Computed values

compound	symmetry	system	method	remark	result
SrLi2Se2	No. 164	-	r²SCAN	-	directionally averaged hole effective mass (harmonic mean) 0.564 m0
(10-10)-oriented Zn3CuAu2Sc3 surface	No. 189	film thickness 18.2 Å	r²SCAN+SOC	doubtful: it includes the strain energy of another functional's geometry	surface energy 1.64 J m-2